Simulation summary

Calculations on the Pd_Cu (q = 0) defect in Pd3Cu (I4/mmm) (32-atom cell, Pd-rich) with PET-MAD-S 1.6 (machine-learned potential) yield a defect formation enthalpy ΔH_f of 0.01 eV.
Calculations on titanium(III) nitride with DFT-PBE yield a lattice parameter a of 4.247 Å, a crystallographic density D_x of 5.366 g/cm3, a mean nearest-neighbor separation of 2.123 Å and a shortest interatomic distance of 2.123 Å. When TiN (Fm-3m) is measured, a = 4.24 Å (cubic, 298 K) and the density is 5.39 g/cm³ (cubic, 298 K, from lattice constants).
Calculations on Pd2SnGe (Pmn2_1) with DFT-PBE yield a density of states N(E) averaged over approximately E_F ± 0.4 eV of 0.269 states/eV per atom.
Calculations on GaAl2As3 (I-4m2) with DFT-PBEsol yield a formation energy per atom of -0.39 eV per atom.
Calculations on a neutral Cl-on-Br antisite in Na3Cl2Br (P-6m2) (24-atom cell, from the pure elements) with DFT (LDA) (remark: doubtful: it includes the strain energy of another functional's geometry) yield a defect formation enthalpy ΔH_f of -0.20 eV.
Calculations on C15 ZrV2 (Fd-3m) with AM05 yield a density of states N(E) averaged over approximately E_F ± 0.4 eV of 1.952 states/eV per atom.
Calculations on a sheet of Ge2NBr (Pmn21) (2 layers) with HSE06@PBE yield a calculated E_gap of 1.35 eV.
Calculations on the (100) facet of lithium tetraselenophosphate (I-42m) (8.9 Å film) with DFT-HSE06 yield a VBM depth below vacuum of 6.04 eV.
With DFT (LDA), we obtain for a sheet of 3R-gallium monoselenide (3 layers) a CBM effective mass of 0.13 m₀.
With HSE06@PBE, we obtain for the (0001) facet of β-trigermanium tetranitride (4.6 Å film) a calculated E_gap of 1.45 eV.
Calculations on the (001) surface of ZrSi2 (Cmcm) (7.3 Å film) with DFT-PBE (remark: doubtful: it includes the strain energy of another functional's geometry) yield a surface energy σ of 1.53 J m-2.
Calculations on HfZrTi2Ge2Si6 (C2) with DFT-PBEsol yield a volume of 15.4 Å³ per atom.